F-Si(100) surface (2×1, 1 F on each dimer atom), etch step (*O)2(*SiF)SiF + HF(g) → (*O)2SiF2 + *SiHF (HF breaking the Si-Si dimer bond; O inserted in two of its back bonds), 1.18 nm² cell | rev-vdW-DF2//r2SCAN+rVV10 (remark: r2SCAN+rVV10 missed its lab check on barriers) | ΔE‡ relative to the adsorbed reactants 1.50 eV | transition state energy ETS referenced to the free reactants 1.24 eV | activation energy of the reverse reaction 3.12 eV | effective barrier (largest energy rise from an earlier to a later state along the pathway) 1.50 eV
OCH3-terminated α-cristobalite SiO2(101) (4.9 OCH3/nm²), reaction aniline → C6H6N(CH3)* + H* (in which the surface's O-C bond parts, with what it took from the surface in brackets), 1.63 nm² cell | HSE06-D3(BJ)//r2SCAN+rVV10 (remark: r2SCAN+rVV10 missed its lab check on barriers) | transition-state energy relative to the adsorbed state 3.05 eV | ΔETS (vs. separated reactants) 2.40 eV